DFT results

Q: What does rev-vdW-DF2 give for cyclo-CH2CH2CH2CH2CHCH/RuAl(110) (Al/Ru termination) (remark: this method missed its lab check)?
A: The adsorption energy ΔE_ads (exothermic negative) is -1.28 eV and the energy of formation from CH4(g) and H2(g) is 3.95 eV.

Q: What does LAK on r2SCAN geometries give for a Ga atom (bonded to 5 O; to 4 O without the defect; 2.71 Å from the defect) at interstitial H (charge -1; as a hydroxyl; nearest metals Zn at 2.4 Å, Ga at 2.6 Å, Zn at 2.6 Å, Ga at 2.7 Å and Zn at 2.8 Å) in amorphous indium gallium zinc oxide with an atomic ratio of In:Ga:Zn = 1:1:4 (remark: such values missed their lab check; a learned potential made the glass; the structure isn't a minimum in HSE06; it may ionize in a larger cell; metals trap two of the electrons, and in HSE06 such forms are almost never as stable as charge +1; includes a lasting rearrangement of the glass; the sign means little, as η is near 1)?
A: The ⁷¹Ga quadrupole coupling constant (C_Q) is 19.5 MHz.

Task: estimate the DFT-r2SCAN result for oxygen vacancy near the interface of silicon (001) with HfSiO4 (0.7 Å into the amorphous HfSiO4 from interface 2, the lower (001) face of Si against HfSiO4, at a site bonded to 2 Hf + 1 Si) (remark: one site in one model; one charge is only metastable; the same calculation in HSE06 missed its lab check).
Answer: thermodynamic charge-state transition energy (+1/0) from the top of the silicon valence band -0.39 eV

Task: estimate the DD-r2SCAN result for the Ge_Hf defect in zircon-type HfO4Si (net spin 1 μB at charge -1 and 0 μB at charge -2) (remark: one charge is never the lowest (negative U)).
Answer: (2−/−) defect level above the top of the valence band 4.72 eV and (2−/−) defect level below the bottom of the conduction band 3.87 eV

Q: What does HSE06 on r2SCAN geometries give for an In atom (neighbours O at 2.10, 2.12, 2.16, 2.18 and 2.22 Å; nearest metal In at 3.07 Å; 2.37 Å from the defect) at an O vacancy with one H 3.6 Å away (charge 0; as H on metal; the missing O was bonded to 4 In; the metals nearest to the vacant site are In at 2.0 Å, In at 2.2 Å, In at 2.4 Å, In at 2.5 Å and In at 3.5 Å) in amorphous In-Zn oxide (In:Zn = 5:1) (remark: a learned potential made the glass; it may ionize in a larger cell; this form is never the stable one in HSE06)?
A: The atomic s spin population ρs in the PAW sphere is 0.005 electrons, the p-projected spin density integrated over the atomic PAW sphere is 0.001 electrons and the d component of the site-projected spin magnetisation (PAW sphere) is 0.001 electrons.

Q: What does DFT-r2SCAN give for an extra Co atom in amorphous Al3O3N (charge -1, mean over cells' lowest sites) (remark: a learned potential made the glass)?
A: The net atomic charge of Co from Bader analysis is -0.48 e and the net spin moment is 2 μ_B.

Q: What does r2SCAN+rVV10//rev-vdW-DF2 give for CH2C(CH2)N adsorbed on Al/Cu-terminated η2-CuAl(001) (axes b < c < a) (remark: the same calculation in rev-vdW-DF2 missed its lab check)?
A: The reaction energy to form it from the gases CH4, NH3 and H2 is 2.57 eV.

Task: estimate the ωB97X-D3(BJ) result for the gas-phase TS for protolytic formation of GeCl3NHC(CH3)3 from GeCl4 and (CH3)3CNH2 with release of HCl (singlet path).
Answer: r_Ge–Cl (breaking bond) 3.11 Å, bond order (Mayer) of the Ge–Cl bond undergoing cleavage 0.23, r_H–N (breaking bond) 1.12 Å, bond order (Mayer) of the H–N bond undergoing cleavage 0.66, incipient Ge–N bond distance 1.91 Å and forming-bond Ge-N Mayer BO 0.81